When gaseous GaCl2(NC4H8) (name: dichloro(pyrrolidino)gallium) is calculated with ωB97X-D3(BJ), the Ga-Cl distance (center to ligand) is 2.124 Å, the Ga-N distance is 1.787 Å, the Cl-Ga-Cl angle is 119 degrees and the Cl-Ga-N angle is 121 degrees.

We ran PBE0-D3(BJ) on r²SCAN+rVV10 geometries on the reaction Si-O + H2 → Si-H + H-O of one molecule with one Si-O bond in amorphous SiO2 (at one 1.62 Å bond picked as typical, with the attacked Si bonded to 4 O, and the leaving O to 2 Si at an angle of 139° to the bond) (remark: a learned potential made the glass) and found that its computed gap of the cell at Γ (before the molecule comes) is 8.24 eV, its computed gap of the cell at Γ (with the molecule beside it, before it reacts) is 8.30 eV and its computed gap of the cell at Γ (in the product) is 8.08 eV.

We ran rev-vdW-DF2 on an ordered monolayer of the phosphonic acid C4H11O3P (R-PO(OH)2 → RPO3H* + H*, R = butyl, H* on a surface anion) on bare α-Al2O3(0001) (remark: this kind of calculation missed its lab check; at one density or more, protons moved, so the layer isn't quite the equation's product; at one density or more, includes a rearrangement of the surface) and found that its packing density with the lowest energy per molecule (out of 2.56, 3.41 and 5.11) is 2.56 molecules/nm².

We ran HSE06 on r²SCAN geometries on a Ga atom (bonded to 4 O; 3.54 Å from the defect) at an O vacancy holding one H (charge -1; as H on metal; the missing O was bonded to 1 In, 1 Ga and 2 Zn; nearest metals Zn at 1.9 Å, Ga at 1.9 Å, In at 2.3 Å, Zn at 2.4 Å and Ga at 3.5 Å) in InGaZnO4 (amorphous, low density, 5.53 g/cm³) (remark: such values missed their lab check; a learned potential made the glass; it may ionize in a larger cell; metals trap two of the electrons, and in HSE06 such forms are almost never as stable as charge +1) and found that its quadrupole coupling C_Q of ⁷¹Ga is -19.7 MHz.

We ran r²SCAN ΔSCF on an O atom (bonded to 1 Ti at 1.70 Å and 1 Mg at 1.96 Å with an angle of 127°; bonded to the added Mg; 2.0 Å into the monoclinic HfO2(010) from the electrode's outer plane) at Mg on Hf's site (3.2 Å into the monoclinic HfO2(010) from the electrode's outer plane) in a stack of MIM structure with a monoclinic HfO2(010) dielectric, TiN(001) electrodes and 3.7 × 10¹⁴ cm⁻² of excess O (remark: atoms' shifts narrowly missed their lab check; one small model of the interface; the oxide's binding energies are probably too high) and found that its core-level O 1s binding energy (from the Fermi level, calibrated to one measured line) is 529.40 eV.

When fluorinated MgO(111), with 13.1 bridging F per nm² is calculated with HSE06 ΔSCF on r²SCAN+rVV10 geometries (remark: its lab check passed, but had no case like this), the core-level O 1s binding energy (interior line, about 3 Å deep, from the vacuum level, calibrated to one measured line) is 536.66 eV.

We ran r²SCAN on a free-standing 0.99 nm thick (0001) film of WC (space group P-6m2) (7 atomic layers thick, W-terminated top and bottom, current in the [11-20] direction at 300 K) (remark: not checked against measurements) and found that its ballistic conductance per width (Fermi level shifted by -0.2 eV) is 6.44 G₀/nm, its ballistic conductance per width (Fermi level shifted by -0.1 eV) is 6.42 G₀/nm, its ballistic conductance per width (Fermi level shifted by +0.1 eV) is 5.43 G₀/nm and its ballistic conductance per width (Fermi level shifted by +0.2 eV) is 4.52 G₀/nm.

When one Ni atom on free-standing monolayer 1T-PtS2 with two S vacancies, one in each face and as close as they can be (where it lands, in a periodic sheet of 46 atoms) is calculated with HSE06+rVV10 on r²SCAN+rVV10 geometries, the highest filled level relative to the vacuum (on the atom's side) is -6.17 eV and the lowest empty level relative to the vacuum (on the atom's side) is -4.93 eV.

We ran rev-vdW-DF2//r²SCAN+rVV10 on the reaction benzotriazole → C6H4N3* + H* (by N-H scission) on clean Mo(110) (surface cell area 1.12 nm²) (remark: not checked against measurements) and found that its reaction energy (from the separated reactants to the adsorbed products, with the surface annealed) is -4.37 eV.

We ran ωB97M-V//ωB97X-D3(BJ) on the gas-phase dissociative electron attachment e⁻ + HfCl4(PMe3) → HfCl3(PMe3) + Cl⁻ (remark: not checked against measurements) and found that its thermochemical threshold energy at 0 K is 1.50 eV.

We ran rev-vdW-DF2 on Ti(CH3CH(CH3)O) adsorbed on Al-terminated γ-TiAl(110) and found that its net Bader charge on the adsorbate is -0.05 e, its work function change on adsorption (one adsorbate per 1.37 nm²) is -0.62 eV and its highest harmonic wavenumber of the adsorbate is 3016 cm-1.

We ran ωB97M-V//ωB97X-D3(BJ) on gaseous Co(EtCp)2 (name: bis(ethylcyclopentadienyl)cobalt) and found that its electronic energy of the quartet relative to the doublet is 0.19 eV.

We ran r²SCAN-D4/SMD//B3LYP-D4 on acidic Si–O hydrolysis (cluster: SiF3-OSiH3, model for: SiO2, etchant: aq. H3O⁺) (3 additional explicit H₂O, etchant at 1 mol L⁻¹, associative reaction path) (remark: this method missed its lab check; probably too high, as the hydronium must stay beside the bond) and found that its Gibbs energy of the third intermediate relative to the separated reactants (adduct, 25 °C) is 51.3 kJ/mol, its Gibbs energy of the fourth transition state relative to the separated reactants (Si-O breaks, 25 °C) is 60.6 kJ/mol and its Gibbs energy of the product complex relative to the separated reactants (25 °C) is 47.9 kJ/mol.

We ran LAK on r²SCAN geometries on an O atom (bonded to 1 In and 2 Ga; 3.64 Å from the defect) at interstitial H (charge +1; as a hydroxyl; nearest metals In at 2.6 Å, Zn at 2.7 Å, In at 2.7 Å, Ga at 2.7 Å and In at 2.8 Å) in amorphous indium gallium zinc oxide with an atomic ratio of In:Ga:Zn = 3:1:1 (remark: such values missed their lab check; a learned potential made the glass) and found that its quadrupole coupling C_Q of ¹⁷O is 5.62 MHz.

We ran RPBE//rev-vdW-DF2 on the reaction CH3C(C)CH* → CH3CCH* + C* on Al/Co-terminated CoAl(110) (remark: not checked against measurements) and found that its reaction energy (each species adsorbed separately) is -0.47 eV.

When CHOH_ads → COH_ads + H_ads on silicon-terminated TaSi2(10-12) is calculated with RPBE//rev-vdW-DF2 (remark: not checked against measurements; the surface itself rearranges), the reaction energy (each species adsorbed separately) is -0.06 eV.

When gallium-doped silicon (Fd-3m) with a substitutional dopant concentration of 7.7×10²⁰ cm⁻³ (1.56 at.%) (without spin-orbit coupling, periodic arrangement of neutral dopant atoms, undoped bulk r2SCAN cell dimensions) is calculated with LAK on r²SCAN geometries (remark: not checked against measurements), the Fermi level below the valence band edge (undoped host with as many holes in rigid bands) is 0.254 eV and the density of states at the Fermi level (undoped host with as many holes in rigid bands) is 4.8e+21 per eV per cm³.

We ran RPBE//rev-vdW-DF2 on the reaction Al(MeCp)I2* → Al(MeCp)I* + I* on Al/Sc-terminated Al3Sc(111) and found that its activation barrier from the adsorbed reactant is 0.14 eV and its energy of the transition state relative to the gas-phase reactant is -0.67 eV.

We ran RPBE on Rh self-diffusion along the Σ5 (001) twist grain boundary in fcc Rh (remark: the same calculation in r2SCAN missed its lab check) and found that its migration barrier of the Rh vacancy (along [310]) is 0.34 eV and its migration barrier of the Rh vacancy (along [-130]) is 0.35 eV.

When an isolated slab with 8 metal-atom layers built from bulk ferroelectric Pca21 HfO2 in the (011) orientation (polar axis along c, each face with 1 × (2 N substituted for 3 O) per 37 Å² surface cell) is calculated with r²SCAN+rVV10 (remark: not checked against measurements), the mean bond length in cation layer 7 (counted from the polarization's positive face) is 2.144 Å and the mean bond length in cation layer 8 (counted from the polarization's positive face) is 2.053 Å.

We ran r²SCAN+rVV10 on one Xe atom in non-crystalline SiO2 with 1 mol of OH per 6 mol of Si (simulation cell Si36O75H6) (site of lowest insertion energy in one supercell, nearest atom of the unperturbed glass 3.43 Å from its center, tightest contact Xe–O 3.50 Å, thermal motion neglected) (remark: the glass is a bond-switching model) and found that its harmonic wavenumber of the guest with the glass held still (highest mode) is 50 cm-1, its harmonic wavenumber of the guest with the glass held still (2nd highest mode) is 40 cm-1 and its harmonic wavenumber of the guest with the glass held still (3rd highest mode) is 30 cm-1.

When the gas-phase reaction Ru(cyclo[CHCHCHCHN])(EtCp) + Si(OH)(NH2)3 → Ru(cyclo[CHCHCHCHN])(OSi(NH2)3) + EtCpH (second reactant: a molecular model of a silanol on nitride; surface modeled: silicon nitride; EtCpH: 1-ethylcyclopentadiene) is calculated with ωB97X-D3(BJ), the H-C distance (new bond in the second product) is 1.11 Å and the H-C Mayer bond order (new bond in the second product) is 0.92.

When an O atom (bonded to 3 Ga; 3.52 Å from the defect) at an O vacancy holding one H (charge +1; as H on metal; the missing O was bonded to 1 In, 2 Ga and 1 Zn; nearest metals Ga at 1.8 Å, Ga at 2.1 Å, In at 2.2 Å, Zn at 2.4 Å and Zn at 3.6 Å) in amorphous In-Ga-Zn oxide (In:Ga:Zn = 1:2:1) is calculated with r²SCAN (remark: not checked against measurements; a learned potential made the glass; without the cell's charged background, about 0.2 eV higher per unit of positive charge; with the core hole its sign may differ), the initial-state O 1s binding-energy shift (relative to its element's mean in the defect-free film) is 0.23 eV and the initial-state O 1s binding-energy shift (relative to the same atom without the defect) is 0.37 eV.

We ran HSE06 on r²SCAN+rVV10 geometries on Hf0.5Zr0.5O2:Cd (Pca2₁, 9.38% cation-site substitution, 4.69% of O sites vacant for charge balance) (zero stress, single Zr15Hf14Cd3O61 SQS, homogeneous polarization switching via Pbcm, O ions crossing the cation planes) (remark: not checked against measurements; the polar phase is strongly distorted; a more distorted form of the stress-free polar phase is lower) and found that its switching barrier is 203.0 meV per formula unit.